DFT results

Within DFT-r2SCAN, an In atom (bonded to 6 O at 2.09 to 2.37 Å) in InGaZnO₄ quenched into the amorphous state at 3 K ps⁻¹ (defect-free, melt-quenched sample 7) (remark: such values missed their lab check, which had only other elements; a learned potential made the glass) is found to have a ¹¹⁵In C_Q of 126 MHz and a η (EFG) of 0.85.